crystal, symmetry, functional, result
NdBi2O4I, P4/mmm, r²SCAN, elastic stiffness C11 159 GPa; elastic stiffness C12 75.5 GPa; elastic stiffness C13 32.3 GPa; elastic stiffness C33 79.1 GPa; elastic stiffness C44 24.6 GPa; elastic stiffness C66 72.6 GPa
TiCoRhIr, Pmmm, r²SCAN, elastic stiffness C44 178 GPa; elastic stiffness C55 152 GPa; elastic stiffness C66 148 GPa